crystal  space group  functional  result
rhombohedral CaPt12B6  R-3m  r2SCAN  absorptive part of the interband relative permittivity at 3 eV 11; absorptive part of the interband relative permittivity at 5 eV 6.2
Rb6AgI5  C2/m  r2SCAN+rVV10  Ag-site V_zz -0.022 ×10²¹ V/m²; EFG asymmetry parameter η at the Ag site 0.69